First-principles data

Calculations on HfTa2Si6 (C222) with PET-OMAD-S (machine-learned potential) yield a Hill shear modulus of 116.1 GPa, a Hill Young's modulus E_H of 281.8 GPa, a Poisson's ratio (Voigt–Reuss–Hill average) of 0.214, an isotropic aggregate V_P of 5.999 km/s, a shear sound speed (polycrystalline) of 3.620 km/s and a Debye temperature derived from elastic moduli of 485.7 K.